Tl atom dissolved interstitially in amorphous Al2O3, q = +3 e, Fermi level in mid-gap, arithmetic mean over the global-minimum sites of the cells by PBEsol on r2SCAN geometries (remark: not checked against measurements; a learned potential made the glass) => solution energy (against bulk Tl) 4.42 eV, solution energy (against a free Tl atom) 2.04 eV
amorphous multicomponent oxide with In, Ga and Zn cations in a mole ratio of 5:1:3, O atom (bonded to 2 In and 1 Ga; 2.75 Å from the defect) at an O vacancy holding one H (charge +1; as H on metal; the missing O was bonded to 1 In, 1 Ga and 1 Zn; nearest metals Ga at 1.7 Å, Zn at 1.8 Å, In at 2.3 Å, Zn at 3.4 Å and In at 3.5 Å) by r2SCAN (remark: such values missed their lab check; a learned potential made the glass) => quadrupole coupling C_Q of ¹⁷O 5.34 MHz, field-gradient asymmetry η 0.24
polar orthorhombic (Pca21) Hf0.5Zr0.5O2 with La on 6.25% of the cation sites, Ce on 3.12% of the cation sites and compensating vacancies on 1.56% of the O sites, stress-free, one quasi-random Zr15Hf14La2CeO63 cell, uniform polarization reversal with oxygen crossing the cation planes, through Pbcm by LDA (remark: not checked against measurements) => switching barrier 136.7 meV per formula unit, energy of the reversed state relative to the start, with the dopants left in place 0.5 meV per formula unit, spontaneous polarization (half the charge switched along c) 69.2 μC/cm²
transition state for conversion of SiHCl2NH2 and NH3 into SiCl2(NH2)2 and H2 by homogeneous vapor-phase protonolysis, on the singlet surface by ωB97X-D3(BJ) => Si-H distance (breaking bond) 1.81 Å, Si-H Mayer bond order (breaking bond) 0.50, H-N distance (breaking bond) 1.26 Å, H-N Mayer bond order (breaking bond) 0.42, Si-N distance (forming bond) 1.84 Å, Si-N Mayer bond order (forming bond) 0.83
amorphous In-Ga-Zn oxide (In:Ga:Zn = 2:3:1), O atom (neighbours Ga at 1.82 Å (which has 4 O), Ga at 1.82 Å (4 O), Zn at 2.15 Å (5 O); 2.85 Å from the defect) at interstitial H (charge -1; as H on metal; nearest metals In at 1.8 Å, In at 2.1 Å, Ga at 2.7 Å, Ga at 2.8 Å and In at 3.2 Å) by r2SCAN (remark: not checked against measurements; a learned potential made the glass; the structure isn't a minimum in HSE06; usually not the lowest form at this charge; includes a lasting rearrangement of the glass; without the cell's charged background, about 0.2 eV higher per unit of positive charge; with the core hole its sign may differ) => initial-state O 1s binding-energy shift (relative to its element's mean in the defect-free film) -0.02 eV, initial-state O 1s binding-energy shift (relative to the same atom without the defect) -0.23 eV
substitutional N on the O site in amorphous Ga-Zn-O (Ga:Zn = 2:1), mean over sites, EF = Ec, versus ½N2 and ½O2 by HSE06 (remark: a learned potential made the glass; not checked against measurements, and a related check on crystals missed; a single hole may be bound too weakly) => formation energy (charge 0) 4.60 eV
gaseous OF, name: oxygen monofluoride by binary-encounter-Bethe (BEB) theory on G0W0 levels//ωB97X-D3(BJ) (remark: not checked against measurements) => electron energy at the peak of the ionization cross section 116 eV
wurtzite aluminum nitride, aluminum-site tungsten (W_Al), net magnetization 4 μB (q = -1), 5 μB (q = -2) by DD-r2SCAN => transition level above valence band (-1/-2) 5.71 eV, transition level below conduction band (-1/-2) 0.94 eV